Calculated properties

SrO(100) with a V₃Si(100) overlayer by r2SCAN+rVV10 (remark: this method failed a lab check: work of separation) -> work of separation (WoS) 1.41 J/m2
P-3m1 ThCu2P2(0001) on P63/mmc YSF(0001) by r2SCAN+rVV10 -> work of separation (WoS) 0.605 J/m2, shortest distance across the interface 2.12 Å, interface dipole (ID) -0.306 eV
Pnma Cr3C2(001) on Pm-3m BaSnO3(110) by r2SCAN+rVV10 (remark: this method failed a lab check: work of separation) -> work of separation (WoS) 2.93 J/m2
P-3m1 HfTe2(0001) on F-43m BeTe(111)B, fit 2 by r2SCAN+rVV10 (remark: this method failed a lab check: work of separation) -> work of separation (WoS) 0.466 J/m2
AuBr(001) with a CaO₂(001) overlayer by r2SCAN+rVV10 -> work of separation (WoS) 0.246 J/m2, shortest distance across the interface 2.89 Å, interface dipole (ID) -0.199 eV
CdO(100) with a NiTe₂(0001) overlayer by r2SCAN+rVV10 (remark: this method failed a lab check: work of separation) -> work of separation (WoS) 0.644 J/m2
F-43m AgI(110) on Pn-3m SiC2N4(110) by r2SCAN+rVV10 -> work of separation (WoS) 0.170 J/m2, shortest distance across the interface 2.17 Å, interface dipole (ID) 0.229 eV
TlF(100) with a SnS(100) overlayer by r2SCAN+rVV10 -> work of separation (WoS) 0.286 J/m2, shortest distance across the interface 3.47 Å, interface dipole (ID) 0.209 eV
TiS₃(001) with a BaNb₄O₆(100) overlayer by r2SCAN+rVV10 (remark: this method failed a lab check: work of separation) -> work of separation (WoS) 1.89 J/m2
t-ZrO₂(001) with a CoPt(001) overlayer, coincidence cell 2 by r2SCAN+rVV10 (remark: this method failed a lab check: work of separation) -> work of separation (WoS) 1.95 J/m2
Fm-3m HgF2(110) on I-42d CuBSe2(101) by r2SCAN+rVV10 -> work of separation (WoS) 1.13 J/m2, shortest distance across the interface 1.35 Å, interface dipole (ID) 0.611 eV
TeO₂(101) with a HfSe₂(0001) overlayer, coincidence cell 2 by r2SCAN+rVV10 -> work of separation (WoS) 0.241 J/m2, shortest distance across the interface 3.23 Å, interface dipole (ID) -0.121 eV
Cmcm TiSi2(010) on R-3 BaSnF6(11-20) by r2SCAN+rVV10 (remark: this method failed a lab check: work of separation) -> work of separation (WoS) 1.61 J/m2
Fm-3m ZrO2(111) on R-3m B6As(0001) by r2SCAN+rVV10 -> work of separation (WoS) 2.43 J/m2, shortest distance across the interface 1.45 Å, interface dipole (ID) -1.37 eV
TiO₂(110) [P4₂/mnm] with a hexagonal NbN(101̄1) overlayer, coincidence cell 4 by r2SCAN+rVV10 (remark: this method failed a lab check: work of separation) -> work of separation (WoS) 2.37 J/m2
zinc-blende BN(110) with a ZrSe₂(0001) overlayer by r2SCAN+rVV10 -> work of separation (WoS) 0.315 J/m2, shortest distance across the interface 3.28 Å, interface dipole (ID) 0.127 eV
K₃Bi(0001) with a K₃Sb(0001) overlayer by r2SCAN+rVV10 -> work of separation (WoS) 0.506 J/m2, shortest distance across the interface 3.56 Å, interface dipole (ID) -0.0306 eV
CaSe(100) with a NbGe₂(0001) overlayer by r2SCAN+rVV10 (remark: this method failed a lab check: work of separation) -> work of separation (WoS) 1.04 J/m2
RbPrSe₂(101̄1) with a LiF(100) overlayer by r2SCAN+rVV10 -> work of separation (WoS) 0.211 J/m2, shortest distance across the interface 2.69 Å, interface dipole (ID) 0.436 eV
CdCl₂(0001) with a ScNi₂(100) overlayer by r2SCAN+rVV10 (remark: this method failed a lab check: work of separation) -> work of separation (WoS) 0.623 J/m2
Al(100) with a NdS(100) overlayer by r2SCAN+rVV10 -> work of separation (WoS) 1.56 J/m2, shortest distance across the interface 3.32 Å, contact potential difference Φ(film) − Φ(substrate) -1.74 eV
CdGeAs₂(101) with a CdSnP₂(101) overlayer, coincidence cell 2 by r2SCAN+rVV10 -> work of separation (WoS) 1.55 J/m2, shortest distance across the interface 2.33 Å, interface dipole (ID) 0.0206 eV
Fd-3m La2Hf2O7(110) on I-42d CuInS2(110) by r2SCAN+rVV10 -> work of separation (WoS) 0.738 J/m2, shortest distance across the interface 2.09 Å, interface dipole (ID) -1.78 eV
La₄Ti₃O₁₂(0001) with a BaO(100) overlayer, coincidence cell 2 by r2SCAN+rVV10 -> work of separation (WoS) 1.13 J/m2, shortest distance across the interface 2.26 Å, interface dipole (ID) -0.900 eV